Computed values

AgBi$_{2}$O$_{3}$F [P2$_{1}$/m, No. 11] / DFT (LDA) (remark: doubtful: it includes the strain energy of another functional's geometry) / formation energy -1.35 eV per atom
Co$_{3}$Pt$_{2}$Ni$_{4}$, (100) thin film, approximately 11 Å thick, indexed in the ordered unit cell, with Cu on the outermost Ni sites / DFT-HSE06 / net spin moment 1.10 μB per atom
TaIrSi [Pnma, No. 62], Mo replacing Ta (Mo$_{Ta}$), 1 in every 8 substituted / DFT-r2SCAN / cell length a 6.387 Å / unit-cell parameter b 3.779 Å / unit-cell edge length c 7.261 Å / avg. dopant–NN distance (15 neighbors) 2.936 Å / ΔV$_{atom}$/V$_{atom}$ -0.453 %
SrIn$_{2}$SnO$_{6}$, (11$\bar{2}$0) thin film, ca. 11 Å thick, in the ordered crystal's own setting / DFT-HSE06 / calculated smallest direct gap 3.273 eV
SrY$_{2}$Ni$_{4}$Ga$_{2}$ [C2/m, No. 12] / DFT-HSE06 / calculated bandgap 0.00 eV
As$_{8}$Se$_{3}$ [R$\bar{3}$m, No. 166], P replacing Se (P$_{Se}$) (6-fold site), 1 in every 12 substituted / DFT (LDA) (remark: doubtful: it includes the strain energy of another functional's geometry) / substitutional energy 0.81 eV
Mg4ScSe5 [I4/mmm] / SOGGA (remark: doubtful: it includes the strain energy of another functional's geometry) / formation energy -1.27 eV per atom
Zr$_{2}$InN [P6$_{3}$/mmc, No. 194], C replacing N (C$_{N}$), 1 in every 8 substituted / DFT-r2SCAN / cell length a 3.301 Å / unit-cell edge length c 14.90 Å / avg. dopant–NN distance (6 neighbors) 2.285 Å / ΔV$_{atom}$/V$_{atom}$ 0.595 %